1. decomposition of surface-bound CH<sub>3</sub>CH<sub>2</sub>OH to surface-bound CH<sub>3</sub>CHOH and H on Ru(0001) with 9.8 coadsorbed CO per nm², in-plane cell area 1.02 nm²: rev-vdW-DF2 (remark: this method missed its lab check on clean surfaces' barriers; the barrier may be too high, as the path starts above the reactants' lowest state) E<sub>a</sub> from the adsorbed reactant 1.35 eV